Task: estimate the HSE result for SrAg$_2$Te$_2$ (I4/mmm).
Answer: calculated E$_g$ (direct) 1.280 eV

Q: What does SCAN give for MoCrN (P4/nmm)?
A: The electronic DOS in a window of about ±0.2 eV centered on the Fermi energy is 0.424 states/eV per atom.

Q: What does SG4 give for Hf$_3$ZrC$_2$N$_2$ (P$\bar{6}$m2)?
A: The electronic DOS in a window of about ±0.2 eV centered on the Fermi energy is 0.234 states/eV per atom.

Q: What does PBEsol+D3(BJ) give for CsRbLiAlH6 (P3m1)?
A: The electron effective mass is 0.40 m_0.

Q: What does vdW-DF-cx give for Nb$_2$Ti$_2$GeSi (P4mm)?
A: The ΔH$_f$ is -0.60 eV/atom.

Task: estimate the r2SCAN+rVV10 result for Pb$_4$Te$_2$BrCl$_3$ (Cm).
Answer: average bond length from Br to its 3 closest atoms 3.047 Å and average bond length from Cl to its 3 closest atoms 2.923 Å

Task: estimate the GGA-PBEsol result for Ba3BeN2S (P4/mmm).
Answer: average volume per atom 23.5 A^3/atom

Q: What does SCAN give for CaZnGeH (P4/nmm)?
A: The calculated E$_{gap}$ is 0.00 eV.

Q: What does r2SCAN+rVV10 give for Ta4CuAgAl6 (C2/m)?
A: The calculated E$_{gap}$ is 0.00 eV.

Task: estimate the HSE result for Ga$_2$Al$_3$Sb$_5$ (I$\bar{4}$m2).
Answer: calculated E$_{gap}$ 1.29 eV

Q: What does GGA-PBEsol give for Ba$_2$InTaO$_6$ (Fm$\bar{3}$m)?
A: The average volume per atom is 14.2 A^3/atom.

Task: estimate the AM05 result for In$_2$BP$_3$ (I$\bar{4}$m2) (-3.6% (001) biaxial strain).
Answer: strain energy 22.44 meV/atom and average in-plane normal stress (+ tensile, − compressive) -5.175 GPa

Task: estimate the HLE17 result for MgIn$_2$SeS$_3$ (P1).
Answer: electron effective mass 0.34 m_0

Task: estimate the WC result for WPdPt (Cmcm) (+3.6% (100) biaxial strain).
Answer: electronic DOS in a window of about ±0.2 eV centered on the Fermi energy 0.652 states/eV per atom

Task: estimate the vdW-DF3-opt1 result for Zr$_3$S$_2$Se$_4$ (R3) (at p = 0.5 GPa).
Answer: average volume per atom 23.4 A^3/atom

Task: estimate the r²SCAN result for Mo$_3$Cu (Cmmm).
Answer: crystallographic density D$_x$ 9.865 g/cm3, average distance from each atom to its closest neighbor 2.640 Å, cell parameter a 3.204 Å, unit-cell edge length b 4.276 Å, c-axis lattice parameter 8.634 Å and mean distance between the molybdenum site and the 14 closest atoms 2.868 Å

Task: estimate the r²SCAN result for TiMoAlN (P$\bar{6}$m2).
Answer: electronic DOS in a window of about ±0.2 eV centered on the Fermi energy 0.502 states/eV per atom

Task: estimate the r2SCAN+SOC result for Sr2YScPt4Zn2 (C222).
Answer: ΔH$_f$ -0.91 eV/atom

Task: estimate the AM05 result for Sc$_3$Hf$_2$AlRh$_6$ (Immm) (-1.2% (010) biaxial strain).
Answer: electronic DOS in a window of about ±0.4 eV centered on the Fermi energy 0.621 states/eV per atom

Task: estimate the HISS result for CsK$_4$CuO$_2$Se (P4/mmm) (uniaxial strain ∥ [001]: +1.5%, transverse dimensions constant).
Answer: calculated E$_g$ (direct) 3.087 eV

Q: What does TASK give for MgHg$_2$ZnTe$_4$ (R3m)?
A: The electron effective mass is 0.07 m_0.

Task: estimate the r²SCAN result for GaAlP$_2$ (R3m).
Answer: lowest q = 0 optical phonon frequency ν$_{opt}$ (minus sign if imaginary) 96.94 cm-1, direction-averaged lattice contribution to the thermal conductivity at room temperature 54.69 W/(m·K), phonon thermal conductivity perpendicular to the c-axis at room temperature 59.53 W/(m·K), κ$_L$,c(300 K) 44.99 W/(m·K) and average lattice thermal conductivity of the isotopically pure crystal at room temperature 56.16 W/(m·K)

Q: What does r²SCAN give for Pd$_4$Si (Cmmm)?
A: The electron-phonon mass enhancement parameter λ is 0.178 and the mean free path l$_e$ of conduction electrons at room temperature is 17.74 nm.

Task: estimate the HISS result for LaAuN (P4/nmm).
Answer: C33 199.4 GPa, C44 54.48 GPa, Poisson's ratio (Voigt–Reuss–Hill average) 0.282, speed of sound (longitudinal, polycrystalline) 4.340 km s⁻¹, v$_t$ (polycrystal) 2.392 km s⁻¹ and elastic Debye temperature θ$_D$ 301.1 K